First-principles data

NH2/NH-terminated β-Si3N4(0001) (6.0 NH2 nm⁻², 6.0 NH nm⁻²), band of the umbrella of CH3 bonded to Si (3 modes per cell) at the reacting site after the step N-H* + SiMe3Cl → N-SiMe3* + HCl, A_cell = 1.5 nm²; r2SCAN+rVV10 (remark: such values missed their lab check in r2SCAN+rVV10; the product may have lower forms); mean harmonic wavenumber weighted by IR intensity: 1254 cm^-1; harmonic wavenumber after deuteration (H → D): 998 cm^-1